| Crystal | Space group | Case | Method | Remark | Result |
|---|---|---|---|---|---|
| amorphous HfO2 with 6.7 OH per nm² | - | reaction O-H* + InMe3 → O-InMe2* + CH4 (first ligand exchange), 1.19 nm² cell | r2SCAN+rVV10 | one patch of a glass that a learned potential made | final length of the In-O bond formed in the reaction 2.18 Å |
| Ge(100)-(2×1) with every dimer capped by one OH and one H, the OH groups aligned on one side of the row | - | F atom (in F2N; bonded to N; one of 2 alike) of reacted NF3 (split into F2N (on Ge) and F (on Ge)), coverage 0.78 per nm² | r2SCAN+rVV10 | other products may be lower | F-N bond distance 1.42 Å; z coordinate relative to the highest non-hydrogen atom of the slab without adsorbate 0.1 Å |
| [MoO2(C2HO4)2(C2H2O4)] in water | - | distorted octahedral, singlet, ligand bound by 4 carboxyl O, protonated at carboxyl O ×4; ligand, in any protonation state: oxalate | B3LYP-D4/C-PCM with no outer waters | - | O-H bond distance (most positive H) 0.981 Å; zero-point vibrational energy (ZPVE) 348.3 kJ/mol; CN(Mo) 6 |
| amorphous HfO2 on an amorphous Al2O3 substrate | - | Hf atom (bonded to 1 H at 1.90 Å and 5 O at 2.04 to 2.16 Å; bonded to the added H; 1.5 Å into the amorphous HfO2 from the interface) at an O vacancy with added H (charge +1; 0.5 Å into the amorphous HfO2 from the interface) in a stack | HSE06 ΔSCF | atoms' shifts narrowly missed their lab check; one small model of the interface; includes a wider rearrangement of the stack; atoms move off their sites; the frozen core made Hf's shifts 21% too large in test molecules | EB(Hf 4f, with defect) − EB(Hf 4f, same atom without defect) -0.13 eV |
| thermal ABC-type ALD of Mo5Si3 (A = MoO2Cl2, B = Si2Cl6, C = H2) on Si-terminated Mo5Si3(110) | - | doses: 10 Pa for 2 s then 100 Pa for 10 s then 100 Pa for 10 s, with 5 s purges | a mean-field microkinetic model on RPBE//rev-vdW-DF2 (worse than guessing on published processes) | this model missed its lab check; saturation is unsure, as dense layers rebuild the surface; no growth of Mo5Si3, with solid SiO2 favoured; that may be false, as this functional puts deposition too far uphill | net growth per cycle (GPC) of Mo at 400 °C -0.0062 atoms/nm²; net growth per cycle (GPC) of Si at 400 °C -0.010 atoms/nm² |
| bare β-Ga2O3(010) | - | C atom (bonded to 3 H and Si; C-Si 1.85 Å) of intact adsorbed SiMe2(NMe2)2, coverage 0.73 per nm² | r2SCAN ΔSCF on r2SCAN+rVV10 geometries | its lab check passed, but had no case like this; the surface is metastable, as it has a lower form; at best metastable, as a reacted form is lower | C 1s core-level binding energy (CLBE, from the surface's pre-adsorption vacuum level, aligned to one measured peak) 290.48 eV |
| zircon-type hafnium silicate | - | La_Hf defect, charge +1, spin 1, about C1 symmetry, nucleus: O with 1 Si at 1.60 Å, 1 Hf at 2.12 Å and 1 La at 2.44 Å, 2.42 Å from the atom with the most spin | hybrid DFT (HSE06) | the defect's images may have set the spin's place | Fermi contact hyperfine coupling a_iso of ¹⁷O -2.52 MHz; anisotropic ¹⁷O hyperfine coupling constant b (A∥ = a + 2b) -7.56 MHz; ¹⁷O nuclear quadrupole coupling e²Qq/h 3.55 MHz; nuclear quadrupole coupling asymmetry η 0.59; net spin within the atom's Voronoi cell 0.083 electrons; net s-electron spin within the atom's projector augmented-wave sphere 0.001 electrons |
| InSb (F-43m) with C on 1.56% of the In sites (2.3×10²⁰ cm⁻³) | - | periodic array of neutral dopants, at the undoped r2SCAN+rVV10 lattice, no spin-orbit coupling | TASK on r2SCAN geometries | not checked against measurements | calculated energy gap of the pure host crystal 0.421 eV |
| reaction SiH4* + F* → SiH3* + HF* on Mo(321) precovered with 10.8 F per nm² | - | 1.11 nm² cell | r2SCAN+rVV10//rev-vdW-DF2 | the same calculation in rev-vdW-DF2 missed its lab check on clean surfaces' barriers; the layer rearranges into a higher form than its reference, and a lower one may exist | activation energy of the reverse reaction from the separately adsorbed products 1.05 eV |
| MgO | Fm-3m | N on O's site next to Sc on Mg's site, charge 0, atom: Mg with 1 N at 2.10 Å and 5 O at 2.12 to 2.13 Å, 2.1 Å from the defect | PBEsol ΔSCF on r2SCAN geometries | such values missed their lab check, which had only other elements; the frozen core may make Mg's shifts 10 to 20% too large | binding-energy shift of the Mg 2p photoemission peak from its position in the defect-free material -0.44 eV |
| AlF3 on Al-terminated Ni2Al3(10-11) | - | - | rev-vdW-DF2 | - | adsorption-induced change in zero-point energy 0.01 eV; q_ads (Bader) -1.42 e; work function shift on adsorption at 1 adsorbate per 1.21 nm² 0.79 eV; upper end of the adsorbate's harmonic vibrational spectrum 810 cm⁻¹ |
| the reaction SiH3Cl* → SiH2Cl* + H* on Si-terminated TaSi2(10-12) precovered with 6.5 I per nm² | - | 1.53 nm² cell | optB88-vdW//rev-vdW-DF2 | the same calculation in rev-vdW-DF2 missed its lab check on clean surfaces' barriers; the surface itself rearranges; an adsorbed state may be short-lived; the barrier may be far too high, as the path may not begin at the reactant's lowest pose; the layer rearranges into a higher form than its reference, and a lower one may exist; the search may have missed a lower arrangement of the layer; getting through the layer probably has a higher barrier | activation energy (Ea) relative to the adsorbed reactant state 1.27 eV; activation energy of the reverse reaction from the separately adsorbed products 0.25 eV |
| wurtzite GaN with 16.7% Zn and 16.7% Si on the cation sublattice | - | (0001) film at -2% biaxial strain, one quasi-random Ga32Zn8Si8N48 cell, uniform polarization reversal through the layered hexagonal structure | r2SCAN+rVV10 | - | V‡ per cation site 22.08 Å³; axial ratio c/a at the transition state 1.736; calculated electronic band gap (at the transition state) 1.82 eV |
| uncovered (100) face of copper | - | O atom (in OH; bonded to H, and to 4 Cu of the surface) of the adsorbed product of the step H2O → OH* + H* (H2O dissociates at a bond to H), coverage 0.99 per nm² | r2SCAN on r2SCAN+rVV10 geometries | the product may have lower forms | ground-state partial charge on O from Bader analysis -1.27 e; O Bader charge (core-hole state, incl. hole charge) -0.89 e; adsorbate Bader electron gain in the core-hole state (overstates charge transfer) 0.46 |
| monoclinic zirconia | - | nearest-neighbor Cl_O–Va_O pair, charge +2, spin 1/2, on the O site with 3 Zr at a mean 2.09 Å and the O site with 3 Zr at a mean 2.09 Å, about C1 symmetry, nucleus: O with 4 Zr at 2.08 to 2.33 Å, 5.63 Å from the atom with the most spin | hybrid DFT (HSE06) | - | Np↑ − Np↓ in the atom's PAW sphere 0.004 electrons |
| 2-atom Ag cluster on β-Si3N4(10-10) with 4.5 NH2 and 4.5 NH per nm² | - | lowest form found, unreacted with the surface | DFT (PBEsol) | the same calculation in r2SCAN+rVV10 missed its lab check; may include a change of the surface itself | energy per atom to break the cluster up completely into isolated adatoms on the surface 1.21 eV; energy required to detach a single atom from the cluster onto the bare surface as an isolated adatom 2.41 eV; E_f/atom, referenced to the bulk metal 1.34 eV; cohesive energy per atom of the adsorbed cluster, including its bonding to the surface, vs. free atoms (positive = bound) 1.75 eV |
| cubic Y2O3 | Ia-3 | N on O's site next to Si on Y's site, charge +2, C1 symmetry, local vibrational mode: the highest of 5, shared by the defect's Si and N | RPBE at r2SCAN's lattice | its lab check passed, but had no case like this | harmonic vibrational wavenumber 845 cm⁻¹ |
| α-TeO2 | P41212 | Er on Te's site | DFT (r2SCAN) | - | Bader charge of the Er atom in charge state +2 2.28 e; Bader charge of the Er atom in charge state +1 2.30 e; Bader charge of the Er atom in charge state -1 2.27 e |
| ZnF2(110) with one added ZnF2 unit | - | ligand transfer F* + Al(CH3)3 → CH3* + AlF(CH3)2, which hands CH3 to the added Zn atom (originally bonded to 5 F), 1.65 nm² cell | r2SCAN+rVV10 | - | ΔZPE of adsorption before reaction 0.02 eV |
| SiH2Br2_ad → SiH2Br_ad + Br_ad on the (010) facet of ScSi terminated by both Sc and Si (axis lengths c < a < b) | - | - | rev-vdW-DF2 | this method missed its lab check; it probably has a faster way to split; no saddle was found on the path | Ea,app along the proposed path (gas-phase reactant as reference) -3.16 eV |
| amorphous indium-zinc oxide (1:1 In:Zn) | - | O atom (neighbours Zn at 1.86 Å (which has 4 O), Zn at 2.00 Å (4 O), Zn at 2.02 Å (5 O), In at 2.09 Å (5 O)), defect-free, quenched sample 6, 1 eV broadening, energy scale calibrated to ZnO's measured peak | LAK with a full core hole on r2SCAN geometries | not checked against measurements; a learned potential made the glass | oxygen K-edge photoabsorption cross section at peak 1 of 2 1.08 Mb; peak absorption cross section at the oxygen K edge (2nd peak out of 2) 0.85 Mb |
| clean α-Al2O3(0001) surface | - | one impact of a neutral 25 eV Ar atom, incident along the normal, on a line that passes 0.74 Å from O 0.1 Å below the top and 1.36 Å from Al at the top, slab at 0 K, depths below the host's highest atom, negative above it | r2SCAN molecular dynamics | one trajectory, not a mean | projectile depth d(t = 72 fs) -1.00 Å; projectile depth d(t = 90.6 fs) -1.59 Å; projectile depth d(t = 109.1 fs) -2.22 Å; projectile depth d(t = 126.5 fs) -2.85 Å; projectile depth d(t = 142.9 fs) -3.44 Å |
| interstitial B near the interface of HfO2/SiO2 on Si(001) (model 2) | - | 0.0 Å into the amorphous SiO2 from interface 3, the second interface of SiO2 with HfO2, bonded to 2 O at charge +3, bonded to 2 Hf + 1 O at charge -1, Fermi level at the VBM of Si, against α-rhombohedral B | hybrid DFT (HSE06) | one site in one model; includes a wider rearrangement of the stack; not converged with the cell's size; its depth differs with its charge; not checked against measurements | E^f (q = +3) 1.63 eV |
| protolysis of Ir(Me-amd)(CO)2 by CH3OH in the gas phase, giving Ir(CH3O)(CO)2 and HMe-amd | - | HMe-amd: N,N'-dimethylacetamidine, Me-amd: N,N'-dimethylacetamidinate | collision-limit rate theory on ωB97M-V//ωB97X-D3(BJ) | this method missed its lab check on rates; no saddle was found, and the real rate may be far lower | upper limit to log10 of the reaction efficiency k/k_coll at 100 °C (high-pressure limit) -16.8; upper limit to log10 of the reaction efficiency k/k_coll at 200 °C (high-pressure limit) -12.9; upper limit to log10 of the reaction efficiency k/k_coll at 300 °C (high-pressure limit) -10.3; upper limit to log10 of the reaction efficiency k/k_coll at 400 °C (high-pressure limit) -8.5 |